Simulation summary

Calculations on $\mathrm{Ru_{i}}$ in rhombohedral molybdenum(IV) sulfide (chemical potentials referenced to the elemental phases) with rev-vdW-DF2 with HSE06 band edges (remark: a lower state may be missing; not checked against measurements) yield a formation energy (E$_F$ = E$_g$/2) of 2.59 eV and a lowest-formation-energy charge state at midgap of 0.00 e.
Calculations on $\mathrm{P_{Ge}}$ in germanium (Ge) (chemical potentials referenced to the elemental phases) with r2SCAN with HSE06 band edges (remark: an unsure finite-size correction; not checked against measurements) yield a formation energy (E$_F$ = E$_g$/2) of 0.47 eV and a lowest-formation-energy charge state at midgap of 1 e.
With r2SCAN+rVV10 with HSE06 band edges, we obtain for $\mathrm{Si_{Ge}}$ in alpha-germanium(II) selenide (chemical potentials referenced to the elemental phases) (remark: not checked against measurements) a formation energy (E$_F$ = E$_g$/2) of 0.47 eV and a lowest-formation-energy charge state at midgap of 0.00 e.
Calculations on $\mathrm{Al_{Te}}$ in α-tellurium(IV) oxide (P4$_1$2$_1$2, tetragonal) (chemical potentials referenced to the elemental phases) with rev-vdW-DF2 with HSE06 band edges (remark: not checked against measurements) yield a formation energy (E$_F$ = E$_g$/2) of -4.05 eV and a lowest-formation-energy charge state at midgap of -1 e.
Calculations on $\mathrm{P_{B}}$ in h-boron nitride (chemical potentials referenced to the elemental phases) with rev-vdW-DF2 with HSE06 band edges (remark: not checked against measurements) yield a formation energy (E$_F$ = E$_g$/2) of 3.71 eV and a lowest-formation-energy charge state at midgap of 0.00 e.
With HSE06, we obtain for Hf on Ge's site in alpha-GeTe (R3m) (with the pure elements as reservoirs) (remark: a hybrid suits this metal reservoir poorly; not checked against measurements) a formation energy (E$_F$ = E$_g$/2) of -1.03 eV, a lowest-formation-energy charge state at midgap of 2 e and a formation energy at the VBM for charge state +2 of -1.76 eV.
With HSE06, we obtain for $\mathrm{Na_{i}}$ in hafnium(IV) silicate (HfSiO$_4$) (I4$_1$/amd, tetragonal) (chemical potentials referenced to the elemental phases) (remark: a lower state may be missing; not checked against measurements) a formation energy (E$_F$ = E$_g$/2) of 1.69 eV, a lowest-formation-energy charge state at midgap of 1 e and a formation energy at the VBM for charge state +1 of -1.92 eV.
With HSE06, we obtain for Bi on Hf's site in HfO2 (P42/nmc) (with the pure elements as reservoirs) (remark: a hybrid suits this metal reservoir poorly; not checked against measurements) a formation energy (E$_F$ = E$_g$/2) of 7.92 eV, a lowest-formation-energy charge state at midgap of -1 e, a formation energy at the VBM for charge state +1 of 6.79 eV and a formation energy at the VBM for charge state -1 of 11.08 eV.